Simulation summary

Calculations on a pair made of a nitrogen substitutional on sulfur and a niobium substitutional on molybdenum in molybdenite (MoS$_{2}$) (P6$_{3}$/mmc) (2H structure with measured lattice constants, Cs-symmetric defect in charge state 0) with DFT (PBEsol) yield a mean separation of the defect's nitrogen atom from 2 neighbouring molybdenum atoms of 1.985 Å.